DFT results

r2SCAN + T-matrix and Boltzmann transport run on zinc-blende GaP (F-43m), As on Ga's site, neutral (remark: this method missed its lab check) finished: threshold defect concentration (lowering the lattice thermal conductivity at 300 K by 10%) = 4e+17 cm⁻³, threshold defect concentration (lowering the lattice thermal conductivity at 300 K by 50%) = 1.2e+19 cm⁻³
HSE06 (partly with r2SCAN force constants) + T-matrix and Boltzmann transport run on zinc-blende GeSi, Sn_Si defect, ordered model, charge q = 0 (remark: the same calculation in r2SCAN missed its lab check; the real, disordered material conducts heat much less well) finished: threshold defect concentration (lowering the lattice thermal conductivity at 300 K by 10%) = 2.3e+18 cm⁻³, threshold defect concentration (lowering the lattice thermal conductivity at 300 K by 50%) = 5.7e+19 cm⁻³
r2SCAN + T-matrix and Boltzmann transport run on monoclinic HfO2 (P21/c), H on O's site, threefold O site, charge -1, H relaxed off the site, no free-carrier scattering, averaged over directions (remark: this method missed its lab check on dopants that give free carriers; the defect's scattering is probably a little low; the change in the bonds probably reaches beyond the atoms calculated; the host's anharmonic force constants fit less well than usual) finished: threshold defect concentration (lowering the lattice thermal conductivity at 300 K by 10%) = 3e+19 cm⁻³, threshold defect concentration (lowering the lattice thermal conductivity at 300 K by 50%) = 5.2e+20 cm⁻³
HSE06 (partly with r2SCAN force constants) + T-matrix and Boltzmann transport run on BN (boron nitride) (F-43m), Mg_B defect, charge state -1, free-carrier scattering neglected (remark: the same calculation in r2SCAN missed its lab check on dopants that give free carriers; the defect's scattering is probably a little low) finished: threshold defect concentration (lowering the lattice thermal conductivity at 300 K by 10%) = 3.8e+18 cm⁻³, threshold defect concentration (lowering the lattice thermal conductivity at 300 K by 50%) = 7.9e+19 cm⁻³
PBEsol (partly with r2SCAN force constants) + T-matrix and Boltzmann transport run on cubic diamond (carbon), Re_C defect, charge state -1, free-carrier scattering neglected (remark: the same calculation in r2SCAN missed its lab check on dopants that give free carriers; from a small supercell, whose images affect the defect strongly) finished: threshold defect concentration (lowering the lattice thermal conductivity at 300 K by 10%) = 1.2e+18 cm⁻³, threshold defect concentration (lowering the lattice thermal conductivity at 300 K by 50%) = 1.7e+19 cm⁻³
r2SCAN + T-matrix and Boltzmann transport run on α-Al2O3 (R-3c), interstitial N, charge -3, no free-carrier scattering, averaged over directions (remark: this method missed its lab check on dopants that give free carriers; the defect's scattering is probably a little low) finished: threshold defect concentration (lowering the lattice thermal conductivity at 300 K by 10%) = 2.2e+19 cm⁻³, threshold defect concentration (lowering the lattice thermal conductivity at 300 K by 50%) = 4e+20 cm⁻³
r2SCAN + T-matrix and Boltzmann transport run on zinc-blende aluminium phosphide (F-43m), Mg_Al defect, charge state -1, free-carrier scattering neglected (remark: this method missed its lab check on dopants that give free carriers; the defect's scattering is probably a little low) finished: threshold defect concentration (lowering the lattice thermal conductivity at 300 K by 10%) = 2.2e+19 cm⁻³, threshold defect concentration (lowering the lattice thermal conductivity at 300 K by 50%) = 3.6e+20 cm⁻³
r2SCAN + T-matrix and Boltzmann transport run on zinc-blende indium(III) phosphide, O_P defect, charge state +1, free-carrier scattering neglected (remark: this method missed its lab check on dopants that give free carriers; the defect's scattering is probably a little low; the change in the bonds probably reaches beyond the atoms calculated) finished: threshold defect concentration (lowering the lattice thermal conductivity at 300 K by 10%) = 1.5e+19 cm⁻³, threshold defect concentration (lowering the lattice thermal conductivity at 300 K by 50%) = 2.3e+20 cm⁻³
PBEsol (partly with r2SCAN force constants) + T-matrix and Boltzmann transport run on diamond cubic silicon (Fd-3m), Zn_i defect, uncharged (remark: the same calculation in r2SCAN missed its lab check; from a small supercell, whose images affect the defect strongly) finished: threshold defect concentration (lowering the lattice thermal conductivity at 300 K by 10%) = 4e+18 cm⁻³, threshold defect concentration (lowering the lattice thermal conductivity at 300 K by 50%) = 9.2e+19 cm⁻³
HSE06 (partly with r2SCAN force constants) + T-matrix and Boltzmann transport run on wurtzite aluminum nitride, O_i defect, q = +1, S = 1/2, no electron-phonon scattering, orientational average (remark: the same calculation in r2SCAN missed its lab check on dopants that give free carriers; the defect's scattering is probably a little low; leaves out scattering by the defect's spin or reorientation) finished: threshold defect concentration (lowering the lattice thermal conductivity at 300 K by 10%) = 7.6e+18 cm⁻³, threshold defect concentration (lowering the lattice thermal conductivity at 300 K by 50%) = 1.3e+20 cm⁻³
HSE06 (partly with r2SCAN force constants) + T-matrix and Boltzmann transport run on ZnInGaO4 (R3m), Ge on Zn's site, ordered model, charge +2, no free-carrier scattering, averaged over directions (remark: the same calculation in r2SCAN missed its lab check on dopants that give free carriers; the defect's scattering is probably a little low; the real, disordered material conducts heat much less well) finished: threshold defect concentration (lowering the lattice thermal conductivity at 300 K by 10%) = 4.5e+19 cm⁻³
PBEsol (partly with r2SCAN force constants) + T-matrix and Boltzmann transport run on 4H-SiC (P63mc), interstitial W, 4H polytype, neutral, averaged over directions (remark: the same calculation in r2SCAN missed its lab check; from a small supercell, whose images affect the defect strongly; the force constants are rough) finished: threshold defect concentration (lowering the lattice thermal conductivity at 300 K by 10%) = 7e+17 cm⁻³, threshold defect concentration (lowering the lattice thermal conductivity at 300 K by 50%) = 1.5e+19 cm⁻³